Formula; Space group; Case; Functional; Result
Ca₃Pt₄Al₇; C2/m, No. 12; -; DFT (r2SCAN); "width of the hyperbolic energy window 0.00 eV; chroma 2; CIELAB L* 83; a* value 1; CIELAB b* 2; minimum plasma energy over polarizations 2.68 eV"
W₂AlSi₃; P4mm, No. 99; -; G0W0 from r2SCAN; "G0W0 electron lifetime at 2 eV 13.2 fs; electron IMFP at 2 eV (G0W0) 8.5 nm; electron IMFP at 5 eV (G0W0) 1.9 nm; hot-hole lifetime at 2 eV (G0W0) 6.8 fs; inelastic scattering length of holes at 2 eV in the G0W0 approximation 1.9 nm"
Ca₃SiO₅; P6₃mc, No. 186; -; hybrid DFT (HSE06); calculated VBM–CBM gap 4.37 eV
sulvanite-type Cu₃VSe₄; -; temperature: 600, carriers: electrons, doping: 19; strained cells' stresses (r2SCAN+rVV10); longitudinal modulus M passed to AMSET 75 GPa
Ti₄WC₅; C2/m, No. 12; -; DFT (r2SCAN); net magnetic moment μ 0.00 μB per atom
In4GeSb2Te; I-42m; -; r2SCAN+rVV10; K0 45 GPa
BaLaCuTe₃; Pnma, No. 62; (1 0 1) slab; r2SCAN+rVV10; ionisation energy 4.81 eV
CaGdPd₂As₂; Pmn2₁, No. 31; gap: HSE06; r2SCAN, with independent particles; "thickness for OD 3 at 193 nm 64 nm; film refractive index at 193 nm 1.77; extinction coefficient k of the film at 193 nm 1.66"